| crystal | space group | functional | result |
|---|---|---|---|
| Ba₃SrP₂N₆ | P3̄m1, trigonal | r²SCAN | EFG tensor eigenvalue V_zz for Sr -4.54 ×10²¹ V/m²; EFG asymmetry (Sr) 0.00; magnitude of the Sr quadrupole coupling constant 33.5 MHz; highest NQR transition frequency for Sr 5.58 MHz; EFG tensor eigenvalue V_zz for P 9.76 ×10²¹ V/m²; EFG asymmetry (P) 0.00 |
| Ba5Sr5Mg2 | C2/m | r²SCAN | EFG tensor eigenvalue V_zz for Mg -0.69 ×10²¹ V/m²; EFG asymmetry (Mg) 0.41; magnitude of the Mg quadrupole coupling constant 3.31 MHz; highest NQR transition frequency for Mg 0.964 MHz |
| Zr₅Ni₄P₄ (zirconium nickel phosphide) | I4/m, tetragonal | r²SCAN | EFG tensor eigenvalue V_zz for Ni 2.35 ×10²¹ V/m²; EFG asymmetry (Ni) 0.18; magnitude of the Ni quadrupole coupling constant 9.21 MHz; highest NQR transition frequency for Ni 4.63 MHz; EFG tensor eigenvalue V_zz for P 1.26 ×10²¹ V/m²; EFG asymmetry (P) 0.84 |
| CrP₃O₉ | P2₁/c, monoclinic | r2SCAN+U | EFG tensor eigenvalue V_zz for Cr -0.37 ×10²¹ V/m²; EFG asymmetry (Cr) 0.30; magnitude of the Cr quadrupole coupling constant 1.33 MHz; highest NQR transition frequency for Cr 0.678 MHz |
| Cu2Ge | I4/mmm | r²SCAN | EFG tensor eigenvalue V_zz for Cu -2.16 ×10²¹ V/m²; EFG asymmetry (Cu) 0.00; magnitude of the Cu quadrupole coupling constant 11.5 MHz; highest NQR transition frequency for Cu 5.74 MHz; EFG tensor eigenvalue V_zz for Ge -9.88 ×10²¹ V/m²; EFG asymmetry (Ge) 0.00 |
| hocartite (Ag₂FeSnS₄) | - | r²SCAN | EFG tensor eigenvalue V_zz for Ag -4.74 ×10²¹ V/m²; EFG asymmetry (Ag) 0.00; EFG tensor eigenvalue V_zz for Fe -12.4 ×10²¹ V/m²; EFG asymmetry (Fe) 0.03; EFG tensor eigenvalue V_zz for Sn 2.98 ×10²¹ V/m²; EFG asymmetry (Sn) 0.04 |
| Tl₃AsSeS₃ | P6₃, hexagonal | r2SCAN+rVV10 | EFG tensor eigenvalue V_zz for Tl -14.6 ×10²¹ V/m²; EFG asymmetry (Tl) 0.56; EFG tensor eigenvalue V_zz for As 0.047 ×10²¹ V/m²; EFG asymmetry (As) 0.00; magnitude of the As quadrupole coupling constant 0.354 MHz; highest NQR transition frequency for As 0.177 MHz |
| Sc₅Ru₄Ge (scandium ruthenium germanide) | P4/mmm, tetragonal | r²SCAN | EFG tensor eigenvalue V_zz for Ge -3.88 ×10²¹ V/m²; EFG asymmetry (Ge) 0.00; magnitude of the Ge quadrupole coupling constant 18.4 MHz; highest NQR transition frequency for Ge 3.06 MHz |
| Cs₂TaI₄Cl₂ | C2/m, monoclinic | r2SCAN+rVV10 | EFG tensor eigenvalue V_zz for Cs -2.06 ×10²¹ V/m²; EFG asymmetry (Cs) 0.12; magnitude of the Cs quadrupole coupling constant 0.171 MHz; highest NQR transition frequency for Cs 0.037 MHz; EFG tensor eigenvalue V_zz for Ta -5.62 ×10²¹ V/m²; EFG asymmetry (Ta) 0.15 |
| NaHg₂TcO₄ (sodium mercury technetium oxide) | I4̄m2, tetragonal | r2SCAN+rVV10 | EFG tensor eigenvalue V_zz for Na 0.75 ×10²¹ V/m²; EFG asymmetry (Na) 0.00; magnitude of the Na quadrupole coupling constant 1.87 MHz; highest NQR transition frequency for Na 0.937 MHz; EFG tensor eigenvalue V_zz for Tc -0.74 ×10²¹ V/m²; EFG asymmetry (Tc) 0.00 |
| intermetallic La₂Rh₃PdSn₄ | P4̄m2, tetragonal | r²SCAN | EFG tensor eigenvalue V_zz for La 4.39 ×10²¹ V/m²; EFG asymmetry (La) 0.36; magnitude of the La quadrupole coupling constant 21.8 MHz; highest NQR transition frequency for La 4.62 MHz; EFG tensor eigenvalue V_zz for Pd 5.48 ×10²¹ V/m²; EFG asymmetry (Pd) 0.00 |
| C₃₆H₃₄CoN₂O₆ | P1̄, triclinic | r2SCAN+rVV10 | EFG tensor eigenvalue V_zz for N -6.99 ×10²¹ V/m²; EFG asymmetry (N) 0.10; magnitude of the N quadrupole coupling constant 3.46 MHz; highest NQR transition frequency for N 2.68 MHz; EFG tensor eigenvalue V_zz for Co 10.3 ×10²¹ V/m²; EFG asymmetry (Co) 0.96 |